Computed values

| Formula | Symmetry | Method | Result |
|---|---|---|---|
| barium platinum oxide Ba₃Pt₂O₉ | R3̄c | r2SCAN | plasma frequency 0.89 eV; rms Fermi velocity 1.32 ×10⁵ m/s; resistivity times mean free path 89.6 ×10⁻¹⁶ Ω m²; lowest plasma frequency 0.43 eV; highest plasma frequency 1.41 eV; resistivity times mean free path along best axis 37.7 ×10⁻¹⁶ Ω m² |
| Ti6Zn2CN | Fm-3m | r2SCAN | plasma frequency 3.31 eV; rms Fermi velocity 3.04 ×10⁵ m/s; resistivity times mean free path 14.2 ×10⁻¹⁶ Ω m²; spin polarisation of current -7 % |
| yttrium copper rhodium oxide YCu₃Rh₄O₁₂ | Im3̄ | r²SCAN+U | plasma frequency 1.49 eV; rms Fermi velocity 2.47 ×10⁵ m/s; resistivity times mean free path 57.5 ×10⁻¹⁶ Ω m²; spin polarisation of current -100 % |
| Rh-Pt-Cu compound Rh₂Pt₉Cu | P4/mmm | r2SCAN | plasma frequency 4.85 eV; rms Fermi velocity 3.21 ×10⁵ m/s; resistivity times mean free path 7.78 ×10⁻¹⁶ Ω m²; lowest plasma frequency 4.19 eV; highest plasma frequency 5.15 eV; resistivity times mean free path along best axis 6.75 ×10⁻¹⁶ Ω m² |
| ScZrNi | Cm | r2SCAN | plasma frequency 2.10 eV; rms Fermi velocity 2.01 ×10⁵ m/s; resistivity times mean free path 25.2 ×10⁻¹⁶ Ω m²; lowest plasma frequency 1.37 eV; highest plasma frequency 2.83 eV; resistivity times mean free path along best axis 15.6 ×10⁻¹⁶ Ω m² |
| manganese nickel arsenide MnNiAs₆ | C2/m | r2SCAN | plasma frequency 2.91 eV; rms Fermi velocity 3.73 ×10⁵ m/s; resistivity times mean free path 23.9 ×10⁻¹⁶ Ω m²; lowest plasma frequency 2.77 eV; highest plasma frequency 3.10 eV; resistivity times mean free path along best axis 21.3 ×10⁻¹⁶ Ω m² |
| PaHCl₂ | P6₃/mmc | r²SCAN+rVV10 | plasma frequency 0.30 eV; rms Fermi velocity 1.53 ×10⁵ m/s; resistivity times mean free path 928 ×10⁻¹⁶ Ω m²; lowest plasma frequency 0.02 eV; highest plasma frequency 0.36 eV; resistivity times mean free path along best axis 621 ×10⁻¹⁶ Ω m² |
| Mg-W-Al compound Mg₁₆WAl₁₂ | R3m | r2SCAN | plasma frequency 2.49 eV; rms Fermi velocity 3.52 ×10⁵ m/s; resistivity times mean free path 31.7 ×10⁻¹⁶ Ω m²; lowest plasma frequency 2.43 eV; highest plasma frequency 2.52 eV; resistivity times mean free path along best axis 30.6 ×10⁻¹⁶ Ω m² |
| V3Te | Pm-3n | r2SCAN | plasma frequency 3.80 eV; rms Fermi velocity 3.63 ×10⁵ m/s; resistivity times mean free path 12.6 ×10⁻¹⁶ Ω m² |
| alpha-Sr₂GeN₂ | - | r2SCAN | plasma frequency 0.29 eV; rms Fermi velocity 1.83 ×10⁵ m/s; lowest plasma frequency 0.11 eV; highest plasma frequency 0.47 eV; resistivity times mean free path along best axis 498 ×10⁻¹⁶ Ω m² |
| terbium platinum germanide TbPt₂Ge₂ | P4/nmm | r2SCAN | plasma frequency 4.80 eV; rms Fermi velocity 5.60 ×10⁵ m/s; resistivity times mean free path 12.8 ×10⁻¹⁶ Ω m²; lowest plasma frequency 3.22 eV; highest plasma frequency 5.41 eV; resistivity times mean free path along best axis 10.2 ×10⁻¹⁶ Ω m² |
| Y₂CrCoSi₂C | Cm | r2SCAN | plasma frequency 1.78 eV; rms Fermi velocity 2.21 ×10⁵ m/s; resistivity times mean free path 40.0 ×10⁻¹⁶ Ω m²; lowest plasma frequency 1.38 eV; highest plasma frequency 2.20 eV; resistivity times mean free path along best axis 26.6 ×10⁻¹⁶ Ω m² |